DFT results

compound & space group & case & theory & remark & result \\
\hline
rhombohedral InAlO$_3$ & R32 & - & optB88-vdW & - & volume per atom 11.0 Å³ per atom \\
θ-Fe$_3$C & - & uniaxial strain ε = -1% along [001] & RPBE & - & mean density of states in a window of roughly ±0.4 eV centred on E$_F$ 0.820 states/eV per atom; spin polarization near the Fermi level -24.65 %; largest atomic spin magnetic moment 2.031 μB \\
orthorhombic TlGaTeSe & Ama2 & - & DFT-PBEsol & - & density ρ 7.256 g/cm3; mean nearest-neighbor separation 2.706 Å; unit-cell parameter a 6.569 Å; lattice constant b 11.63 Å; lattice parameter c 11.51 Å \\
rhombohedral AgTaO$_3$ & R3c & - & DFT-PBE & - & calculated band gap E$_g$ 1.95 eV \\
tetragonal SiO$_2$ & I4$_1$/amd & - & DFT-r2SCAN & - & energy per atom referenced to the C2 structure 163.0 meV atom⁻¹ \\
AuAgIn2Sn6 & C2 & - & DFT-PBE & - & volume per atom 26.7 Å³ per atom \\
orthorhombic NbRuO$_4$ & Cmmm & - & PET-OMat-S (machine-learned potential) & - & Hill shear modulus 78.03 GPa; Hill Young's modulus E$_H$ 208.8 GPa; Poisson's ratio from the Hill-averaged bulk and shear moduli 0.338; polycrystalline longitudinal sound velocity 7.179 km s⁻¹; polycrystalline shear wave velocity 3.554 km s⁻¹; Debye temperature (elastic) 525.3 K \\
trigonal Al$_3$SbAs$_2$ & P3m1 & sheared by +4.5% between the [11$\bar{2}$0] and [1$\bar{1}$00] axes & DFT-PBE & - & mean nearest-neighbor separation 2.509 Å; minimum first-shell distance around Al 2.483 Å; maximum first-shell bond length around aluminum 2.684 Å \\
IrIn6Sn2O8 & Fm-3m & - & SCAN & - & mean density of states in a window of roughly ±0.4 eV centred on E$_F$ 0.127 states/eV per atom \\
trigonal Al$_3$P$_2$As & P3m1 & - & GFN1-xTB (tight binding) & - & volume per atom 21.5 Å³ per atom \\
tetragonal SrY$_2$Si$_2$ & P4mm & - & PET-OMat-S (machine-learned potential) & without LO-TO splitting & maximum zone-center phonon frequency (no LO-TO splitting) 297 cm⁻¹ \\
rhombohedral ScBi$_2$SbTe$_6$ & R3m & under biaxial strain of -1.2% in the (0001) plane & PBE+D3(BJ) & - & effective mass of electrons 0.69 m_e \\